First-principles data

At the DFT-PBEsol level, V<sub>4</sub>C<sub>3</sub> (space group #65) shows a resistivity at 300 K of 24.6 μΩ cm.
At the DFT-r2SCAN level, the (1 0 1) facet of TiNbB (space group #63) shows a work function of 4.33 eV.
At the r2SCAN+rVV10 level, the (1 0 -1) facet of Pd<sub>3</sub>AgBi (space group #11) shows a surface energy of 1.29 J/m².
At the the Boltzmann equation for a metal (r2SCAN, scaled by Ziman's formula, with PBEsol's spin-orbit correction) level, Ti<sub>2</sub>SnC MAX phase (space group #194) shows a phonon-limited resistivity at 77 K by Ziman's formula in r2SCAN, with any correction for spin-orbit coupling of 1.43 μΩ cm.
According to DFT-r2SCAN, chalcopyrite LiGaSe<sub>2</sub> has a density of 4.17 g/cm³, an energy above competing phases of -83 meV/atom and a cohesive energy of 3.43 eV/atom. Experiment gives LiGaSe2 (Pna21) a density of 4.24 g/cm³ (single crystal, calculated from X-ray cell).
At the DFT-r2SCAN level, YIr<sub>2</sub>P (space group #62) shows a formation energy of -0.92 eV per atom.
At the DFT-r2SCAN level, the (103) surface of LaAgSb2 (space group P4/nmm) shows a surface energy of 0.77 J/m².
According to r2SCAN+rVV10, Mg<sub>2</sub>HgZnTe<sub>4</sub> (space group #121) has a volume of 32.3 Å³ per atom.